First-principles data

crystal	symmetry	theory	imaginary part of the dielectric constant due to interband transitions at 3 eV	imaginary part of the dielectric constant due to interband transitions at 5 eV
NbGeSb	No. 129	r2SCAN meta-GGA	28	20
Cu₂AgAl intermetallic	No. 59	r2SCAN meta-GGA	11	4.7